crystal	space group	case	theory	remark	result
Hf2Ta4N3	P42/mnm	(001) surface	DFT-r2SCAN	-	work function 2.96 eV
I-42d ZnSiAs2(100) on I41/amd TiO2(112)	-	-	r2SCAN+rVV10 with HSE06 band edges	-	valence offset (film less substrate) 2.90 eV; conduction offset (film less substrate) 0.997 eV
V(110)/anatase-structured TiO₂(101)	-	-	r2SCAN+rVV10	-	spacing 1.35 Å
Mo₅B₆	Cmmm	-	DFT-r2SCAN	-	volume 9.8 Å³/atom
P42/mnm RuO2(110) on P63/mmc Er(0001), fit 2	-	-	r2SCAN+rVV10	-	work of separation 5.83 J/m²; shortest distance across 2.08 Å; contact potential 2.09 eV
Ca₅P₃O₁₂F(0001) [P6₃/m] covered by HfS₂(0001) [P-3m1]	-	-	r2SCAN+rVV10 with HSE06 band edges	-	valence offset (film less substrate) 0.627 eV; conduction offset (film less substrate) -5.07 eV
MgO(100) [Fm-3m] grown on HfO₂(111) [Fm-3m]	-	-	r2SCAN+rVV10	-	work of separation 1.11 J/m²; shortest distance across 2.01 Å; interface dipole -1.15 eV
Ag(110) [Fm-3m] grown on Ag₄SiO₄(111) [P4₂/n]	-	-	r2SCAN+rVV10	this method failed a lab check: work of separation	work of separation 1.53 J/m²
HoNi₄Al	Cmmm	-	DFT-r2SCAN	-	volume 13.7 Å³/atom
PdCoO₂(0001) [R-3m] grown on TiSb₂(112) [I4/mcm], lattice match 2	-	-	r2SCAN+rVV10	-	work of separation 3.80 J/m²; shortest distance across 2.45 Å; contact potential 0.162 eV
Ca₄SnSb₃	P3m1	-	DFT-r2SCAN	-	volume 32.6 Å³/atom
Fm-3m Rh(110) on P42/mnm SnO2(100)	-	-	r2SCAN+rVV10 with HSE06 band edges	this method failed a lab check: a barrier's change between two metals on one substrate	electron barrier 0.309 eV; hole barrier 2.54 eV
monolayer PtTe2 on TiSe2	-	-	r2SCAN+rVV10 with HSE06 band edges	this method failed a lab check: a barrier's change between two contacts, against spectra	electron barrier 0.977 eV; hole barrier -0.326 eV
junction between In0.125Ga0.875As0.8125P0.1875 and Al0.75In0.25P, (001) orientation, at the in-plane lattice constant of Al0.75In0.25P	-	-	HSE06 + SOC	-	electron barrier from the first layer into the second -0.0912 eV; hole barrier from the first layer into the second 0.925 eV; calculated first layer's gap 1.36 eV; calculated second layer's gap 2.20 eV
LiCl(100) [Fm-3m] grown on RuS₂(100) [Pa-3]	-	-	r2SCAN+rVV10	-	work of separation 0.334 J/m²; shortest distance across 2.56 Å; interface dipole -0.843 eV
Ba₄As₂Br	I-42d	-	r2SCAN+rVV10	the crystal is unstable	energy given off on taking up solid Mg 0.57 eV per Mg atom
Mo(110)/CaWO₄(001)	-	-	r2SCAN+rVV10	-	spacing 1.69 Å
junction between NaSbO₃ and KNbO₃, (001) orientation, at the in-plane lattice constant of SrTiO₃	-	-	a dielectric-dependent hybrid + SOC	-	hole barrier from the first layer into the second -0.729 eV; calculated first layer's gap 3.31 eV; calculated second layer's gap 2.98 eV
Pt(111) [Fm-3m] grown on Li₂Se(111) [Fm-3m]	-	-	r2SCAN+rVV10	this method failed a lab check: work of separation	work of separation 1.02 J/m²
R-3m Sb(0001) on P63mc AlN(11-20)	-	-	r2SCAN+rVV10	this method failed a lab check: work of separation	work of separation 0.600 J/m²
NbN(100) [Fm-3m] grown on CaO(100) [Fm-3m]	-	-	r2SCAN+rVV10	this method failed a lab check: work of separation	work of separation 0.703 J/m²
P63mc ZnO(10-10) on P-3m1 MgI2(01-11)	-	-	r2SCAN+rVV10	-	work of separation 0.809 J/m²; shortest distance across 1.96 Å; interface dipole -0.513 eV
I-42d AgGaS2(110) on Fddd InOF(100)	-	-	r2SCAN+rVV10	-	work of separation 1.54 J/m²; shortest distance across 1.94 Å; interface dipole -0.473 eV
Ru(0001)/Ta₂O₅(100)	-	-	r2SCAN+rVV10	-	spacing 1.93 Å